## P-3m1 PtSe2(0001) on I4/mmm BaO2(001)
r²SCAN+rVV10 results
shortest distance across: 2.97 Å
interface dipole: 0.405 eV

## Im-3m Ta(100) on top of I41/a CaZnF4(001)
r²SCAN+rVV10 results
shortest distance across: 2.08 Å
interface dipole: 0.0874 eV